## ZrSiTe (P4/nmm)
GGA-PBE results
DOS within ~0.2 eV of EF: 0.266 states/eV per atom

## rhombohedral Ni4GeSi3 (R3)
GGA-PBE results
DOS within ~0.2 eV of EF: 0.369 states/eV per atom

## Mo2Zr2C3N (R-3m)
DFT-LDA results
DOS within ~0.2 eV of EF: 0.371 states/eV per atom

## RhAgCuIn (Pmmm)
LAK results
DOS within ~0.2 eV of EF: 0.217 states/eV per atom
Fermi-surface average of vF: 7.347 10⁵ m/s

## CuSn2ZnO4 (P4mm), at 1.5 GPa
r²SCAN+D3(BJ) results
DOS within ~0.2 eV of EF: 0.202 states/eV per atom

## rhombohedral CSi7 (R3m)
GGA-PBEsol results
DOS within ~0.2 eV of EF: 0.089 states/eV per atom

## InAl3C3 (P-6m2), on the lattice of InGa3C3
PW91 results
DOS within ~0.2 eV of EF: 0.305 states/eV per atom

## orthorhombic YNiC2 (Amm2), -2% isotropic strain within the (001) plane
LAK results
DOS within ~0.2 eV of EF: 0.301 states/eV per atom
Fermi-surface average of vF: 3.720 10⁵ m/s
elastic strain energy: 9.543 meV per atom
⟨σ∥⟩ (tension positive): -6.201 GPa

## orthorhombic HfTaNb2Si4 (Pmmm), pressure: 20 GPa
GGA-PBEsol results
DOS within ~0.2 eV of EF: 0.433 states/eV per atom

## cubic W6NiZn (Pm-3)
LAK results
DOS within ~0.2 eV of EF: 0.699 states/eV per atom

## MnP-type nickel monosilicide, pressure: 5 GPa
GGA-PBE results
DOS within ~0.2 eV of EF: 0.245 states/eV per atom

## HfZr2Ti2N5 (R3m), +1.5% biaxial strain in the (0001) plane
GGA-PBE results
DOS within ~0.2 eV of EF: 0.386 states/eV per atom

## LaFeSe3 (Pm-3m)
GGA-PBE results
DOS within ~0.2 eV of EF: 0.969 states/eV per atom
spin polarization ratio near the Fermi energy: -68.71 %
max. atomic spin moment ms: 2.587 μ_B

## orthorhombic BaSrCuO3 (Imm2), -2.25% isotropic strain within the (001) plane
GGA-PBEsol results
DOS within ~0.2 eV of EF: 0.122 states/eV per atom
elastic strain energy: 9.704 meV per atom
⟨σ∥⟩ (tension positive): -4.439 GPa

## hexagonal nickel monoantimonide
TPSS results
DOS within ~0.2 eV of EF: 0.508 states/eV per atom
Fermi-surface average of vF: 6.765 10⁵ m/s

## CaNdV2O5 (P4/mmm), on the lattice of BaNdV2O5
GGA-PBEsol results
remark: doubtful: the cells may be in different spin or electronic states, so their differences needn't come from the stated change
DOS within ~0.2 eV of EF: 1.318 states/eV per atom
spin polarization ratio near the Fermi energy: 60.78 %